DFT results

PbNi2Nd4Sb3 in Amm2 by DFT (r2SCAN) (remark: 4f moments left out) → magnetic moment 0.00 Bohr magnetons per atom
silver sulfide bromide in R3 by DFT (r2SCAN) → magnetic moment 0.00 Bohr magnetons per atom
LaPt3B in P4mm by r²SCAN+rVV10 → magnetic moment 0.00 Bohr magnetons per atom
SnSi4O25As6 in R-3c by DFT (r2SCAN) → magnetic moment 0.00 Bohr magnetons per atom
elemental mercury in Fm-3m by r²SCAN+rVV10 → magnetic moment 0.00 Bohr magnetons per atom
CaScAu2 in Fm-3m by r²SCAN+rVV10 → magnetic moment 0.00 Bohr magnetons per atom
Ni4ThCsGe4 in P4/mmm by r²SCAN+rVV10 → magnetic moment 0.09 Bohr magnetons per atom
ReMnIr2 in Pmm2 by DFT (r2SCAN) → magnetic moment 0.00 Bohr magnetons per atom